Simulation summary

Calculations on CsNaH2O2 (space group Pm) with PBE+D3 yield a CBM effective mass of 0.49 m0.
With LDA+U, we obtain for Li$_{6}$CdO$_{4}$ (space group P4$_{2}$/nmc) a CBM effective mass of 0.53 m0.